| compound | symmetry | theory | result |
|---|---|---|---|
| Na2NiAlO4 | P2/m, No. 10 | r2SCAN+U | distance to the next valence band of its spin 1.07 eV; distance to the valence top of the other spin 0.98 eV |
| Sc3Zn2In3 | P-62m, No. 189 | r²SCAN | permittivity at 633 nm (ε1) -1.3; permittivity at 633 nm (ε2) 20 |
| Ir3Ge | I4/mcm | r²SCAN | states at Fermi level with spin-orbit coupling 0.55 per eV per atom |
| SiCl2 | Pnma | r2SCAN+rVV10 | shear modulus 7.1 GPa; Young's modulus 17.8 GPa; Poisson ratio 0.25; density 2.02 g/cm³; hydrostatic bulk modulus 10.3 GPa; universal anisotropy index 3.9 |
| Mn2Ga3 | P4/m, No. 83 | r²SCAN | elastic constant (C11) 161 GPa; elastic constant (C12) 40.3 GPa; elastic constant (C13) 62.5 GPa; elastic constant (C33) 160 GPa; elastic constant (C44) 64.9 GPa; elastic constant (C66) 57.9 GPa |
| Cs2PuI5Cl | Cm, No. 8 | r2SCAN+U | formation energy -1.61 eV/atom |
| carbon dioxide | R-3c, No. 167 | r2SCAN+rVV10 shifted to the HSE06 gap | onset of direct absorption at 1 per μm 9.39 eV; computed onset above band gap 0.89 eV; onset of direct absorption at 10 per μm 9.76 eV; direct absorption at 589 nm 0.00 per μm; efficiency of an ideal solar cell 0.5 μm thick by direct absorption 0.0 % |
| Pd5CuAu6 | Cmmm, No. 65 | r²SCAN | permittivity at 633 nm (ε1) -9.9; permittivity at 633 nm (ε2) 16 |
| ZrTiSi2 | Pmc21, No. 26 | HSE06 | computed band gap 0.00 eV |
| zinc orthotitanate | Fd-3m, No. 227 | r²SCAN | electron density of states mass 17 m_e; effective density of conduction states at 300 K 1.8e+21 per cm³; distance to the next conduction band 0.00 eV; hole mass 1.8 m_e; hole density of states mass 3.5 m_e; effective density of valence states at 300 K 1.6e+20 per cm³ |
| Rb3TlSb2 | Ibam | r2SCAN+rVV10 | computed least direct gap 0.77 eV; computed band gap with spin-orbit coupling 0.59 eV |
| Mn2PtSb6 | P-31m | r²SCAN | states at the Fermi level 0.33 per eV per atom |
| K3NbO3S | P21/m, No. 11 | r²SCAN | electrons per atom (filled shells, K 3p) 6.0; band centre from the valence band top (filled shells, K 3p) -12.30 eV; electrons per atom (filled shells, Nb 4d) 3.0; band centre from the valence band top (filled shells, Nb 4d) -2.79 eV; electrons per atom (filled shells, O 2p) 4.9; band centre from the valence band top (filled shells, O 2p) -1.90 eV |
| Ba3Sr5Ti8O24 | P4/mmm, No. 123 | r²SCAN | gap slope with pressure 12.6 meV/GPa; computed gap slope with log volume -2.35 eV; hydrostatic bulk modulus 186 GPa |
| CaGa2Cl8 | C2/m, No. 12 | r2SCAN+rVV10 | quadrupole coupling size (Ga) 20.2 MHz; highest NQR line (Ga) 10.1 MHz |
| Cs4LaCe3S8 | R-3m, No. 166 | r2SCAN+rVV10 | energy above hull 3 meV/atom; cohesive energy 4.96 eV/atom; density 4.41 g/cm³ |
| Mg2Ag7InSb2 | Cmmm, No. 65 | r²SCAN | electrons per atom (filled shells, Ag 4d) 9.8; band centre from the Fermi level (filled shells, Ag 4d) -4.97 eV; electrons per atom (filled shells, In 5s) 1.4; band centre from the Fermi level (filled shells, In 5s) -5.87 eV; electrons per atom (filled shells, In 5p) 2.5; band centre from the Fermi level (filled shells, In 5p) -3.36 eV |
| C4H6MnO6 | P212121, No. 19 | r2SCAN+U+rVV10 | net magnetic moment 0.00 μB/atom |
| Sr7CaMnTi7O24 | R3m, No. 160 | HSE06 | computed band gap 3.28 eV |
| SnF3 | P42/mcm, No. 132 | r²SCAN | gap slope with pressure -88.2 meV/GPa; computed gap slope with log volume 5.98 eV; computed least direct gap slope with log volume 5.98 eV; hydrostatic bulk modulus 67.8 GPa |
| CuAlTeS | I212121 | r²SCAN | quadrupole coupling size (Al) 0.947 MHz; highest NQR line (Al) 0.264 MHz; field gradient Vzz (Te) 18.9 ×10²¹ V/m²; field gradient's asymmetry (Te) 0.72; field gradient Vzz (S) -5.98 ×10²¹ V/m²; field gradient's asymmetry (S) 0.41 |
| BaMnO2At | Cmcm, No. 63 | r2SCAN+U+rVV10 | nearest neighbours (Mn–O) 1.90 Å; nearest neighbours (Ba–O) 2.70 Å; nearest neighbours (Mn–At) 3.42 Å |
| Y2Sn | Pnma, No. 62 | r²SCAN | reflectance (450 nm) 47 %; reflectance (550 nm) 48 %; reflectance (633 nm) 51 %; reflectance (650 nm) 50 % |
| Ca3Pd7P2 | Cmmm | r²SCAN | plasma frequency 3.63 eV; rms Fermi velocity 4.08 ×10⁵ m/s; resistivity times mean free path 17.1 ×10⁻¹⁶ Ω m²; lowest plasma frequency 3.54 eV; highest plasma frequency 3.76 eV; resistivity times mean free path along best axis 15.8 ×10⁻¹⁶ Ω m² |